Calculated properties

With optB88-vdW on rev-vdW-DF2 geometries, we obtain for an ordered monolayer of the thiol C12H23F3S (R-SH → RS* + ½ H2, R = 12,12,12-trifluorododecyl) on bare NiAl(110) surface (remark: not checked against measurements; a small difference, which magnifies errors) a differential reaction energy per molecule from 2.89 to 3.46 molecules/nm² (negative = favorable) of -2.5 eV and a differential reaction energy per molecule from 3.46 to 4.33 molecules/nm² (negative = favorable) of -2.0 eV. Calculations on V_Sn in rutile tin dioxide [P4_2/mnm] (total spin moment of 2 μB in the -2 charge state and 1 μB in the -3 charge state) with HISS (remark: one charge is never the lowest (negative U); such values missed their lab check) yield a Franck–Condon energy EFC in final charge state -2, from the ground-state geometry of initial charge state -3 of 1.40 eV, a S (q = -2, from the q = -3 geometry) of 40, an effective phonon energy ħΩ in charge state -2, along the -2/-3 configuration coordinate of 31 meV, a Franck–Condon energy EFC in final charge state -3, from the ground-state geometry of initial charge state -2 of 1.47 eV, a S (q = -3, from the q = -2 geometry) of 38 and an effective phonon energy ħΩ in charge state -3, along the -2/-3 configuration coordinate of 35 meV. Calculations on the band of the bend of OH bonded to Hf and Mo (mixed with the bend of OH bonded to two Hf; one mode per cell) at the reacting site after the step O-H* + MoO2Cl2 → O-MoO2Cl* + HCl on amorphous HfO2 with 6.7 OH/nm² (supercell cross-section 1.2 nm²) with r²SCAN+rVV10 (remark: such values missed their lab check in r2SCAN+rVV10; one small patch, and a learned potential made the glass; the product may have lower forms) yield a vibrational frequency in the harmonic approximation of 819 cm-1 and a harmonic wavenumber with deuterium substituted for hydrogen of 628 cm-1. Calculations on an ordered monolayer of the carboxylic acid C7H5F9O2 (R-COOH → RCOO* + ½ H2, R = 1H,1H,2H,2H-perfluorohexyl) on bare W(110) (3.54 molecules per nm², 1 per cell) with r²SCAN+rVV10 on rev-vdW-DF2 geometries (remark: not checked against measurements; a carboxylate has bent over, and binds through its carbon too) yield a grafting energy per molecule from the vapour onto the ungrafted surface (favourable when negative) of -2.90 eV. Calculations on the reaction Si-CH3 + HBr → Si-Br + CH4 of one molecule with one Si-CH3 bond in hydrogenated amorphous SiC with 42 atomic percent hydrogen (simulated as Si40C44H60) (a 1.89-Å bond chosen so that the product is low in energy, with 4 C on the attacked Si and 3 H plus 1 Si on the leaving C at 104°, 109° and 122° to the bond) with rev-vdW-DF2 on r²SCAN+rVV10 geometries (remark: barely checked against measurements; the glass is a bond-switching model; probably about 0.2 eV too low, to judge by coupled cluster on molecules; the highest of 2 saddles; a higher saddle may lie on the way) yield a saddle-point energy (isolated molecule + pristine glass taken as zero) of 1.61 eV and a barrier height from the molecule's lowest-energy configuration adjacent to the bond of 1.88 eV. With rev-vdW-DF2, we obtain for the reaction Si3H8* → SiH3SiH2SiH2* + H* on Si-terminated MnP-type RhSi(011) (axes b < a < c) precovered with 4.4 CH2CHCH2 per nm² (cell cross-section 1.58 nm^2) (remark: this method missed its lab check on clean surfaces' barriers; the layer rearranges into a higher form than its reference, and a lower one may exist; the clean surface was searched harder than the layer; it binds differently on the clean surface) a ΔEa,app (covered − clean), with gas-phase reference states of 2.20 eV. With rev-vdW-DF2, we obtain for SiCl3OC(CH3)(CHC(CH3)(O)) adsorbed on Ni/Si-terminated NiSi(010) (axes b < a < c) (remark: this method missed its lab check; a lower, chelated state may have been missed) an energy of adsorption (negative = exothermic) of -2.41 eV and a formation energy w.r.t. CH4(g), H2O(g), SiH4(g), HCl(g) and H2(g) of 0.10 eV. Calculations on an O atom (neighbours Ga at 1.79 Å (which has 4 O), Zn at 1.96 Å (4 O), Zn at 1.99 Å (4 O)) in amorphous gallium-zinc oxide (1:1 Ga:Zn) (melt-quench model no. 4, without defects) with r²SCAN (remark: not checked against measurements; a learned potential made the glass) yield an initial-state ΔBE(O 1s) vs. the O mean in the defect-free film of -0.53 eV. Calculations on the gas-phase TiH3I···AlH3 adduct formed prior to ligand exchange to TiH4 and AlH2I (spin singlet) with ωB97X-D3(BJ) yield a Ti-I bond length (bond that breaks during the reaction) of 2.53 angstrom, a Mayer bond index of the Ti-I bond that the reaction cleaves of 1.16, an Al-H bond length (bond that breaks during the reaction) of 1.68 angstrom, a Mayer bond index of the Al-H bond that the reaction cleaves of 0.59, a r(Ti–H) for the bond made in the reaction of 1.90 angstrom and a Mayer bond order (MBO) of the Ti–H bond created during the reaction of 0.38. With rev-vdW-DF2, we obtain for Ru(Me-amd)2(CO)2 adsorbed on Al-terminated RuAl(100) precovered with 1.9 CH3CH(CH2)CH3 per nm² (1.61 nm² cell, Me-amd: N,N'-dimethylacetamidinate) a q_ads (Bader) of -2.12 e, a Δφ on adsorption of -0.58 eV and a top harmonic vibrational frequency of the adsorbed species of 3056 cm-1. With HISS, we obtain for oxygen vacancy with incorporated sulfur near the interface between amorphous HfO2 and the amorphous In2O3 beneath it (5.4 Å into the a-HfO2 from interface 1) (remark: one site in one model; a metastable level in HSE06; the same calculation in HSE06 missed its lab check) an ε(+2/+1) − E_VBM, a-In2O3 of 2.79 eV and an ε(+1/0) − E_VBM, a-In2O3 of 1.59 eV. Calculations on gaseous Co(CH2CHCH2)(C2H5)I(CO)2 with ωB97X-D3(BJ) yield a molecular dipole moment of 5.15 D. Calculations on the etch step (*N)3SiF + HF(g) + HF(g) → (*N)2SiF2 + *NH + HF(g) (HF breaking the Si-N back bond, with a second HF as the proton's relay) on amorphous Si3N4 substrate covered with NH2 at 4.3 per nm² and NH at 4.3 per nm² (Si site with initial bond lengths Si-F 1.60 Å and Si-N 1.73, 1.76, 1.78 Å, breaking the 1.78 Å bond, 1.16 nm² cell) with r²SCAN+rVV10 (remark: a proton is already shared or passed in the adsorbed state; one patch of a glass that a learned potential made; one site of one small amorphous model; the surface is metastable, as it has a lower form) yield a ZPE correction to the activation energy from the adsorbed state of -0.07 eV and a ZPE contribution to E_coads of both molecules before reaction of 0.21 eV. With r²SCAN on r²SCAN+rVV10 geometries, we obtain for a surface Ta atom (bonded to H and 3 N, and to C of the adsorbate; level with the adsorbate-free surface's top heavy atom; one of 2 alike) beside reacted EtSH (split into C2H5 (on Ta), S (on Ta) and H (on Ta)) on bare θ-TaN(0001), ending in Ta (coverage 1.12 per nm²) (remark: the surface is metastable, as it has a lower form; other products may be lower) a Bader charge on Ta in the ground state of 1.01 e, a Q_Bader of Ta (final state, incl. core-hole charge) of 0.33 e and a difference between the highest and lowest initial-state Ta 4f7/2 shifts of like atoms of 0.30 eV. Calculations on a C atom (bonded to H, 2 C and Co; one of 5 alike) of gaseous dicarbonyl(cyclopentadienyl)cobalt (CoCp(CO)2) (isolated gas-phase molecule) with all-electron r²SCAN ΔSCF on r²SCAN+rVV10 geometries yield a ΔEB(C 1s) relative to C bound to 4 H in CH4(g) of 0.03 eV. Calculations on an O atom (bonded to 4 In; 2.84 Å from the defect) at an O vacancy (charge +2; the missing O was bonded to 4 In; nearest metals In at 2.1 Å, In at 2.3 Å, In at 2.6 Å, In at 2.7 Å and In at 3.3 Å) in amorphous In2O3 with HSE06 on r²SCAN geometries (remark: such values missed their lab check; a learned potential made the glass) yield a NQCC C_Q for ¹⁷O of -3.14 MHz. With DD-r²SCAN, we obtain for Sn on La's site in hexagonal La2O3 [P-3m1] (net spin 0 μB at charge +1 and 1 μB at charge 0, in a metastable form at charge +1) (remark: one charge is never the lowest (negative U); such values missed their lab check) a photon energy of vertical emission on electron capture at charge +1, if radiative of 1.22 eV and a Franck-Condon photoionization energy for electron release from charge 0 of 4.08 eV. Calculations on Pd_Mg in rock-salt magnesium oxide (total spin moment of 0 μB in the +2 charge state and 1 μB in the +1 charge state) with r²SCAN + one-dimensional multiphonon theory with HSE06 coupling (remark: the carrier changes its orbital on the way; other routes probably dominate; such values missed their lab check badly, and real capture can be far faster) yield a direct multiphonon hole capture cross-section at 300 K, charge state +1 of 9.2e-23 cm². Calculations on BeTe [F-43m] (in tension along [100], other stresses relaxed) with r²SCAN (remark: past the first instability in r2SCAN) yield a smallest Christoffel matrix eigenvalue ρv² over all directions at 30% tensile strain of 1.1 GPa, a smallest Christoffel matrix eigenvalue ρv² over all directions at 32.5% tensile strain of -233.7 GPa, a smallest Christoffel matrix eigenvalue ρv² over all directions at 35% tensile strain of -9.0 GPa and a smallest Christoffel matrix eigenvalue ρv² over all directions at 40% tensile strain of -19.0 GPa. With HSE06+rVV10 on r²SCAN+rVV10 geometries, we obtain for single Au adatom on a free-standing pristine 1T-PtSe2 monolayer (remark: not checked against measurements; may not be converged) an out-of-plane migration barrier through the layer from the landing site of 2.20 eV. Calculations on the reaction HfCp(NH)Cl* → HfCpNCl* + H* on Hf/N-terminated HfN(100) with rev-vdW-DF2 (remark: this method missed its lab check; the barrier may be too low, as DFT didn't follow the whole path) yield an activation energy (Ea) relative to the adsorbed reactant state of 1.53 eV. With LC-ωPBE-D3(BJ)/SMD//B3LYP-D4, we obtain for splitting of Si(OH)2F–CH3 (a cluster mimicking low-k organosilica) at the Si–C bond by NH2O⁻ under aqueous conditions (3 additional explicit water molecules, 1 M etchant, associative mechanism) (remark: this method missed its lab check; the change with temperature is unreliable; B3LYP-D4 and ωB97M-V disagree, so the saddle may be misplaced) a lg(k/s⁻¹) per bond from Eyring theory at 80 °C and c(etchant) = 1 mol/L of -9.1. Calculations on the band of the bend of OH bonded to Si (the higher in wavenumber of 2 such; one mode per cell) at the reacting site before the step Zn-O-H* + HfCl4 → Zn-O-HfCl3* + HCl (earlier: ZnMe2 binds at O-H and loses Me as CH4, then H2O replaces the grafted group's Me with OH, releasing CH4) on OH-terminated α-cristobalite SiO2(101) with 4.9 single Si-OH groups per nm² (supercell cross-section 1.6 nm²) with r²SCAN+rVV10 (remark: such values missed their lab check in r2SCAN+rVV10) yield a vibrational frequency in the harmonic approximation of 1152 cm-1 and a harmonic wavenumber with deuterium substituted for hydrogen of 843 cm-1. With HSE06 on r²SCAN geometries, we obtain for P_B at the B core of the 30° Shockley partial dislocation in cubic boron arsenide [F-43m] (Burgers vector 1/6⟨112⟩, line along ⟨110⟩, glide plane (111), core structure: glide set, with its core atoms paired along the line, one defect per 13.5 Å of line) (remark: not checked against measurements) a lowest-formation-energy charge state in the dislocation core, EF at midgap of 1 e, a lowest-formation-energy charge state in the bulk crystal, EF at midgap of 2 e, an ε(+2/+1) − E_VBM in the bulk of 1.01 eV and an ε(+1/0) − E_VBM in the bulk of 1.43 eV. Calculations on gaseous AlC19H38N3O in the saturated vapor over solid Al2(C17H32N3)2(OMe)2(Me)2 (C17H32N3 has SMILES CCN(CC)C(=NC1CCCCC1)[N-]C1CCCCC1) (molecular crystal, space group C2/c, Z = 2 in the primitive cell) with rev-vdW-DF2 (remark: this method missed its lab check on differences between like compounds; melting and decomposition are ignored; this method overstates metal-organics' vapor pressures, on average over tenfold; this functional's sublimation energies depend on the pseudopotentials) yield an amount fraction at the temperature at which the equilibrium vapour pressure is 1 Torr of 1. Calculations on a single Zr dopant replacing a host atom 1.9 Å under the Pd(100) surface with rev-vdW-DF2 yield a z(Zr) − z(top atoms of clean surface) of -1.82 angstrom, an off-site displacement of Zr of 0.11 angstrom, a Zr–Pd nearest-neighbour distance of 2.73 angstrom, a Bader net atomic charge Q(Zr) of 1.72 e and a max. host atom displacement of 0.08 angstrom. Calculations on one H2O molecule in glassy Hf2Si2O5N2 (at one cell's bottleneck, in a ring of 3 Hf, 2 Si, 1 N and 4 O atoms, centred 1.84 Å from the nearest atom of the undisturbed glass, closest contact H to O 1.45 Å, at the transition state) with r²SCAN+rVV10 (remark: a learned potential made the glass; for the intact gas, which may also react with the glass) yield a net molecular charge (Bader) of -0.04 e, a longest molecular bond length of 0.994 angstrom, a largest shift in position of a host atom of 0.64 angstrom and a strain energy stored in the glass of 1.07 eV. Calculations on one impact of a neutral 50 eV Ar atom on F-Si(100)(2×1) with one Si-F bond on each dimer atom (incident at 75° from the normal, on a line that passes 0.63 Å from F 1.5 Å above the top and 1.83 Å from F 1.5 Å above the top, slab at 0 K) with PBEsol on r²SCAN geometries (remark: not checked against measurements; an atom too slow to escape was removed all the same; one trajectory, not a mean) yield a reaction energy for initial slab + free projectile → relaxed slab + outgoing species at rest of 8.64 eV. Calculations on a Zn atom (bonded to 4 O; 1.94 Å from the defect) at an O vacancy (charge 0; the missing O was bonded to 1 Ga and 2 Zn; nearest metals Ga at 1.5 Å, Zn at 1.5 Å, Zn at 1.9 Å, Ga at 3.0 Å and Zn at 3.3 Å) in amorphous Ga-Zn oxide (Ga:Zn = 1:2) with r²SCAN (remark: not checked against measurements; a learned potential made the glass; with the core hole its sign may differ) yield an initial-state ΔBE(Zn 1s) vs. the Zn mean in the defect-free film of 0.67 eV and an initial-state contribution to the Zn 1s binding energy shift, referenced to the same atom with no defect present of 0.68 eV. Calculations on the etch reaction CoO(s) + 2 HCl(g) + CO(g) → CoCl2(CO)(g) + H2O(g) of bulk solid phase of CoO [Fm-3m] with rev-vdW-DF2//r²SCAN+rVV10 (remark: only r2SCAN+rVV10 has a lab check's verdict; another spin state is close in energy) yield an overall ΔE per removed atom of -0.74 eV. With r²SCAN, we obtain for the •Ga≡N3 defect near the HfO2/GaN(0001) interface (0.7 Å into the GaN from interface 1, the Ga face, (0001), of GaN against HfO2, total charge 0, reaction: Ga-H → bare Ga + H on a nearby anion) (remark: one path at one site in one model; the products have a lower arrangement; not checked against measurements) a reverse barrier of 0.08 eV and an energy of reaction (final minus initial state) of 2.02 eV. With r²SCAN+rVV10, we obtain for a gain peak (mostly the bend of CH bonded to two C and Ru) in the infrared difference spectrum (after less before, reacting groups only, field normal to the surface, 20 cm-1 line width) of the step Ru(EtCp)2 → C14H17Ru* + H* (Ru(EtCp)2 dissociates at a C-H bond of an ethyl's CH3) on bare iridium (111) substrate (supercell cross-section 1.0 nm²) (remark: not checked against measurements; the product may have lower forms) an infrared intensity per cell of a single line as high as the gain peak of 1.4 km/mol.